Within HSE06+D3(BJ), 1T-PdSe2 (P-3m1, no. 164) is found to have an average DOS within approximately ±0.4 eV of the Fermi level of 0.293 states/eV per atom, a G_H of 37.18 GPa, a Young's modulus (Voigt–Reuss–Hill average) of 97.19 GPa, an elastic stiffness c11 of 177.4 GPa, an elastic stiffness c12 of 69.51 GPa and an elastic stiffness c13 of 56.92 GPa.